Computed values

Ti3NbC2 (R-3m, no. 166) / r2SCAN / theoretical VBM–CBM gap: 0.00 eV
InGa2As3 (Cc, no. 9) / HSE06 / theoretical VBM–CBM gap: 1.01 eV
Rb3CuBr5 (Ibam, no. 72) / HSE06 / theoretical VBM–CBM gap: 1.60 eV
Ba2Co(SeO3)2Cl2 (Pnnm, no. 58) / HSE06 / theoretical VBM–CBM gap: 4.85 eV
K2OsO2(OH)4 (I4/mmm) / HSE06 / theoretical VBM–CBM gap: 1.79 eV
Sr2PN3 (Cmce, no. 64) / HSE06 / theoretical VBM–CBM gap: 3.39 eV
ScMgRhPd (F-43m, no. 216) / r2SCAN / theoretical VBM–CBM gap: 0.00 eV
Mg2Ti4O9 (P-3c1, no. 165) / HSE06 / theoretical VBM–CBM gap: 0.89 eV
CrFeRh14 (P4/mmm) / r2SCAN / theoretical VBM–CBM gap: 0.00 eV
Sn2SeBrCl (P2/c, no. 13) / HSE06 / theoretical VBM–CBM gap: 1.38 eV
KCuPO4 (Pbca, no. 61) / HSE06 / theoretical VBM–CBM gap: 3.99 eV
C20H18Cr (P21/c, no. 14) / HSE06 / theoretical VBM–CBM gap: 2.28 eV
PuZnAsO (R-3m, no. 166) / HSE06 / theoretical VBM–CBM gap: 0.82 eV
Ba2ZnF6 (I4/mmm, no. 139) / HSE06 / theoretical VBM–CBM gap: 7.34 eV
Rb2PdI2Cl4 (I4/mmm) / HSE06 / theoretical VBM–CBM gap: 1.34 eV
K3TlFe2Cl9 (Cm) / HSE06 / theoretical VBM–CBM gap: 1.57 eV